Calculated properties

Task: estimate the LDA result for neutral V_Ca in CaGe3Zn4 in P4/mmm (32-atom supercell, elemental reference states) (remark: doubtful: it includes the strain energy of another functional's geometry).
Answer: ΔE_f 2.4 eV

Task: estimate the PBEsol result for neutral Ga_Al (4-fold site) in ordered YZn2Ga0.5Al1.5 in P-4m2 (30-atom supercell, elemental reference states).
Answer: ΔE_f 0.0 eV

Q: What does r2SCAN+D4 give for neutral C_N in C3N in Cmmm (32-atom simulation cell, C-rich chemical potentials) (remark: doubtful)?
A: The ΔE_f is 3.2 eV.

Q: What does r2SCAN+SOC give for a neutral Ca vacancy (site 3 of 6) in SrCa3Zn in Cm (30-atom cell, from the pure elements) (remark: doubtful: it includes the strain energy of another functional's geometry)?
A: The ΔE_f is 1.1 eV.

Q: What does PBEsol give for neutral V_Sc (14-fold site) in CSb2Sc4 in I4/mmm (35-atom supercell, elemental reference states)?
A: The ΔE_f is 2.2 eV.

Task: estimate the SevenNet-0 (machine-learned potential) result for neutral V_Ti (site 2 of 2) in HfN6Ti3Zr2 in P2/m (24-atom supercell, elemental reference states).
Answer: ΔE_f 3.0 eV

Task: estimate the r2SCAN+SOC result for neutral Sr_i in Rh4Sb3Sr2Y in P-4m2 (30-atom supercell, elemental reference states) (remark: doubtful: it includes the strain energy of another functional's geometry).
Answer: ΔE_f 3.2 eV

Task: estimate the BEEF-vdW result for neutral Pt_Rh in Ir2PtRh in P4/mmm (32-atom supercell, elemental reference states) (remark: doubtful: it includes the strain energy of another functional's geometry).
Answer: ΔE_f 0.4 eV

Task: estimate the MACE-MPA-0 (machine-learned potential) result for a neutral In-on-Ga antisite in CuInGa4O8 in F-43m (28-atom cell, from the pure elements).
Answer: ΔE_f 1.1 eV

Task: estimate the r2SCAN+SOC result for a neutral H interstitial in HfTi2C2N in I4mm (30-atom cell, from the pure elements) (remark: doubtful: it includes the strain energy of another functional's geometry).
Answer: ΔE_f 1.2 eV

Task: estimate the HSE06 result for neutral Ag_Au (next to 6 Ag, 4 Au and 2 Ga) in Ag6Au5Ga in C2/m (36-atom supercell, elemental reference states) (remark: doubtful: it includes the strain energy of another functional's geometry).
Answer: ΔE_f 0.0 eV

Task: estimate the SevenNet-l3i5 (machine-learned potential) result for neutral V_O (site 4 of 6) in H3LiO6Se2 in Pc (48-atom supercell, elemental reference states).
Answer: ΔE_f 2.9 eV

Task: estimate the PBEsol result for neutral V_Zr (site 2 of 3) in N8Sc3Zr5 in R-3m (32-atom supercell, elemental reference states).
Answer: ΔE_f 4.5 eV

Q: What does PBEsol give for neutral Tl_i in C2O6RbTl in R-3 (30-atom supercell, elemental reference states)?
A: The ΔE_f is 1.3 eV.

Task: estimate the PET-OMAD-S (machine-learned potential) result for neutral V_Ir (site 1 of 2) in iridium in C2/m (27-atom supercell, elemental reference states).
Answer: ΔE_f 1.7 eV

Task: estimate the r2SCAN+rVV10 result for neutral S_Se (next to 4 Cd) in ordered Cd0.25Zn0.75S0.625Se0.375 in P3m1 (48-atom supercell, elemental reference states).
Answer: ΔE_f -0.4 eV

Task: estimate the r2SCAN result for neutral Vac_Y in scheelite-type yttrium orthovanadate (24-atom supercell, elemental reference states).
Answer: ΔE_f 15.8 eV

Q: What does HSE06 give for neutral Ga_In in ordered In0.4Ga0.6As0.8Sb0.2 in I-4m2 (30-atom supercell, elemental reference states) (remark: doubtful: it includes the strain energy of another functional's geometry)?
A: The ΔE_f is -0.2 eV.

Q: What does r2SCAN give for neutral O_i in B2KO6Sb in R-3 (40-atom supercell, elemental reference states)?
A: The ΔE_f is 1.9 eV.

Q: What does r2SCAN+D3(BJ)-ATM give for neutral Li_i in ordered Y3Sc0.5Ga0.5N4 in P2/m (32-atom supercell, elemental reference states) (remark: doubtful: a reported test of magnetic order or of stability may not show what is said of it)?
A: The ΔE_f is 0.5 eV.

Q: What does PBEsol give for a neutral Y vacancy in YHf2Rh3 in P4/mmm (24-atom cell, from the pure elements)?
A: The ΔE_f is 2.6 eV.

Q: What does HSE06 give for neutral Mo_W (14-fold site) in MoTaW2 in P4mm (32-atom supercell, elemental reference states) (remark: doubtful: it includes the strain energy of another functional's geometry)?
A: The ΔE_f is -0.1 eV.

Task: estimate the mBEEF result for neutral C_i in Ca6GePd2 in P31m (27-atom supercell, elemental reference states) (remark: doubtful: it includes the strain energy of another functional's geometry).
Answer: ΔE_f 0.9 eV

Task: estimate the r2SCAN result for neutral V_Nb (site 1 of 4) in CN2Nb2Ta in P3m1 (48-atom supercell, elemental reference states).
Answer: ΔE_f 3.7 eV